DFT results

[r2SCAN+rVV10] C24H12Cl4N4O2S8 in P-1, No. 2: unscreened plasma energy of free electrons = 1.02 eV, least unscreened plasma energy over polarisations = 0.05 eV, lowest plasmon = 0.91 eV, interband onset = 1.27 eV, width of clear window above plasmon = 0.36 eV, sunlight absorbed by an opaque piece = 82 %
[DFT (r2SCAN)] Ti2MnIr2AuAl2 in P-4m2, No. 115: shear modulus = 90.8 GPa, Young's modulus = 239 GPa, Poisson ratio = 0.31, density = 11.4 g/cm³, hydrostatic bulk modulus = 213 GPa, universal anisotropy index = 0.62
[r2SCAN+rVV10] RbGeVSe3 in P21/m, No. 11: mean spins with what they induce (V) = 2 μB
[r2SCAN+rVV10] BiSbOS2 in P4/nmm, No. 129: electron mass (in the ab plane) = 0.12 m_e, electron mass (along c) = 9.7 m_e
[DFT (r2SCAN)] BaPtP2 in P2/m: states at Fermi level with spin-orbit coupling = 0.09 per eV per atom
[DFT (r2SCAN)] Mg30ZnAlO32 in P4/mmm, No. 123: field gradient Vzz (Zn) = 5.37 ×10²¹ V/m², field gradient's asymmetry (Zn) = 0.00, quadrupole coupling size (Zn) = 15.8 MHz, highest NQR line (Zn) = 4.75 MHz, field gradient Vzz (Al) = -2.64 ×10²¹ V/m², field gradient's asymmetry (Al) = 0.00
[r2SCAN+rVV10] Rb2Cd2Se2S in C2/m, No. 12: field gradient Vzz (Se) = -8.83 ×10²¹ V/m², field gradient's asymmetry (Se) = 0.76, field gradient Vzz (S) = 13.6 ×10²¹ V/m², field gradient's asymmetry (S) = 0.14, quadrupole coupling size (S) = 22.9 MHz, highest NQR line (S) = 11.5 MHz
[DFT (r2SCAN)] PdAgAuAl in P4mm: electrons per atom (filled shells, Pd 4d) = 9.4, band centre from the Fermi level (filled shells, Pd 4d) = -3.49 eV, electrons per atom (filled shells, Ag 4d) = 9.9, band centre from the Fermi level (filled shells, Ag 4d) = -4.53 eV, electrons per atom (filled shells, Au 5d) = 9.7, band centre from the Fermi level (filled shells, Au 5d) = -5.28 eV
[r2SCAN+rVV10 shifted to the HSE06 gap] Cs2TlI3 in Immm, No. 71: refractive index at 589 nm (along a) = 1.97, refractive index at 589 nm (along b) = 1.96, refractive index at 589 nm (along c) = 1.94
[r2SCAN+rVV10] BaCu2GeSe4 in P3121: electron mass (in the ab plane) = 0.14 m_e, electron mass (along c) = 0.17 m_e
[DFT (r2SCAN)] LaIrSn in P-62m, No. 189: plasma frequency = 2.67 eV, rms Fermi velocity = 2.97 ×10⁵ m/s, resistivity times mean free path = 23.5 ×10⁻¹⁶ Ω m², lowest plasma frequency = 2.57 eV, highest plasma frequency = 2.86 eV, resistivity times mean free path along best axis = 19.5 ×10⁻¹⁶ Ω m²
[DFT (r2SCAN)] Zr3Cu4Zn2 in P-3m1, No. 164: reflectance (450 nm) = 47 %, reflectance (550 nm) = 47 %, reflectance (633 nm) = 52 %, reflectance (650 nm) = 53 %
[DFT (r2SCAN)] Ni in Fm-3m, No. 225: interband ε2 (3 eV) = 9.1, interband ε2 (5 eV) = 3.2
[DFT (r2SCAN)] Ti2Mn4Al3C3 in C2/c, No. 15: net moment = 0.00 μB/atom
[DFT (r2SCAN)] Mg3Ni2Ga in Fd-3m, No. 227: mean Bader basin volume (Mg) = 7.4 Å³, mean Bader basin volume (Ni) = 26.7 Å³, mean Bader basin volume (Ga) = 17.4 Å³
[DFT (r2SCAN)] Fe2MnAl in F-43m, No. 216: mean Bader basin volume (Fe) = 13.9 Å³, mean Bader basin volume (Mn) = 13.7 Å³, mean Bader basin volume (Al) = 8.8 Å³
[hybrid DFT (HSE06)] Cs2La2CeO6 in C2/m: theoretical band gap = 4.29 eV
[r2SCAN+U] Na5V3F14 in Cccm, No. 66: mean Bader basin volume (Na) = 8.8 Å³, mean Bader basin volume (V) = 7.7 Å³, mean Bader basin volume (F) = 14.8 Å³
[DFT (r2SCAN)] Mg3ZrZn4 in P4/mmm, No. 123: volume = 17.4 Å³/atom
[DFT (r2SCAN)] K4Au7Ge2 in R-3m, No. 166: bulk modulus = 47 GPa
[DFT (r2SCAN)] BaPd2Si in Cmcm, No. 63: mean Bader basin volume (Ba) = 27.9 Å³, mean Bader basin volume (Pd) = 23.2 Å³, mean Bader basin volume (Si) = 16.1 Å³
[DFT (r2SCAN)] Pd2Pt5Al in I4/mmm, No. 139 (remark: metallic, and in good metals electrons carry most of the heat): bulk over shear modulus = 3.22, longitudinal sound speed = 4.42 km/s, transverse sound speed = 2.07 km/s, mean sound speed = 2.33 km/s, Debye temperature = 282 K, minimum lattice thermal conductivity = 0.79 W/(m K)
[hybrid DFT (HSE06)] Na2Be2F7 in C2/m, No. 12: sizes of the largest moments within atomic spheres (F) = 0.45 μB
[r2SCAN+rVV10] La4SnAs2Te in P2/m: unscreened plasma energy of free electrons = 1.74 eV, least unscreened plasma energy over polarisations = 1.46 eV, lowest plasmon = 13.29 eV, sunlight absorbed by an opaque piece = 63 %, daylight through a 10 nm film = 44 %, width of hyperbolic range = 0.00 eV
[DFT (r2SCAN)] Sc2Co7 in C2/m, No. 12: volume = 12.9 Å³/atom
[DFT (r2SCAN)] Ca2LaMg2In2 in R-3m: states at the Fermi level per eV per atom of its element (Ca 3d) = 0.48, states at the Fermi level per eV per atom of its element (La 5d) = 0.99, states at the Fermi level per eV per atom of its element (La 4f) = 0.052, states at the Fermi level per eV per atom of its element (In 5s) = 0.007, states at the Fermi level per eV per atom of its element (In 5p) = 0.27
[DFT (r2SCAN)] Hf4CoZn3 in P4/mmm, No. 123: unscreened plasma energy of free electrons = 2.59 eV, least unscreened plasma energy over polarisations = 2.01 eV, lowest plasmon = 15.65 eV, sunlight absorbed by an opaque piece = 46 %, daylight through a 10 nm film = 20 %, width of hyperbolic range = 0.00 eV
[DFT (r2SCAN)] ScMoB2 in Pmc21, No. 26: field gradient Vzz (Sc) = 0.89 ×10²¹ V/m², field gradient's asymmetry (Sc) = 0.34, quadrupole coupling size (Sc) = 4.76 MHz, highest NQR line (Sc) = 1.01 MHz, field gradient Vzz (Mo) = 7.52 ×10²¹ V/m², field gradient's asymmetry (Mo) = 0.39
[DFT (r2SCAN)] Cu7Au3Ga4 in C2/m, No. 12: states at the Fermi level = 0.28 per eV per atom
[DFT (r2SCAN)] KNa2 in P63/mmc, No. 194: interband ε2 (3 eV) = 0.18, interband ε2 (5 eV) = 0.06
[r2SCAN+rVV10] RbKZn2Sb2 in P-3m1, No. 164: bulk modulus = 30 GPa
[r2SCAN+rVV10] C13H12ClNO in P-1: nearest neighbours (H–O) = 1.01 Å, nearest neighbours (H–N) = 1.02 Å, nearest neighbours (C–H) = 1.08 Å, nearest neighbours (C–O) = 1.36 Å, nearest neighbours (C–C) = 1.38 Å, nearest neighbours (C–Cl) = 1.74 Å